DFT results

crystal, space group, system, functional, smallest vertical quasi-particle gap at the G₀W₀ level with an r²SCAN reference [eV], "ΔE_g (direct minus fundamental, G0W0 from r²SCAN) [eV]"
KNa2VO4, Pmn21, start: r²SCAN, G0W0 from r2SCAN, 7.03, 0.11
barium lutetium oxide Ba3Lu2O6, R-3c, start: r²SCAN, G0W0 from r2SCAN, 5.41, 0.00
BeBrF, P2_1/c, start: r²SCAN, G0W0 from r2SCAN, 9.00, 0.00
Sr2MgGe2O7, P-421m, -, G0W0 from r2SCAN, 6.76, 0.11
sodium carbide Na2C2, P4_2/mnm, start: r²SCAN, G0W0 from r2SCAN, 7.51, 0.43
Cs2LiPO4, Cmc21, start: r²SCAN, G0W0 from r2SCAN, 7.65, 0.00
KHCO3, P-1, start: r²SCAN, G0W0 from r2SCAN, 9.26, 0.26
delafossite LuAgO2, R-3m, -, G0W0 from r2SCAN, 4.67, 0.71